First-principles data

Calculations on perovskite InCrO<sub>3</sub> with r²SCAN (remark: not the ground state) yield a magnetization M of 0.6 μ_B/atom. With PBE, we obtain for ZrNbRu2Si2 (Pm) (-2% uniaxial strain along [100]) an a of 6.473 Å, a b lattice parameter of 3.784 Å, a lattice parameter c of 11.29 Å, a ρ of 7.974 g/cm³, a mean distance to the closest neighbouring atom of 2.540 Å and a minimum first-shell distance around Nb of 2.680 Å. With rVV10, we obtain for MgSn2ZnO4 (P4mm) a ΔH<sub>f</sub> of -1.6 eV per atom. Calculations on Al3Ga5N8 (Pmm2) with LAK (remark: doubtful: it includes the strain energy of another functional's geometry) yield a ΔH<sub>f</sub> of -0.6 eV per atom.